tantalum metal (Ta) in No. 136, migration of the boron interstitial, slowest axis ∥ [001]
functional: r²SCAN+rVV10 + harmonic transition-state theory on rescaled r²SCAN geometries and vibrations
remark: the same calculation in r2SCAN missed its lab check on diffusivities
common logarithm of the diffusion constant in m² s⁻¹ at 100 °C: -21.2
common logarithm of the diffusion constant in m² s⁻¹ at 400 °C: -14.5
common logarithm of the diffusion constant in m² s⁻¹ at 800 °C: -11.4
activation energy for diffusion from the Arrhenius slope at 400 °C: 1.11 eV
base-10 logarithm of the Arrhenius prefactor for diffusion in m²/s at 400 °C: -6.1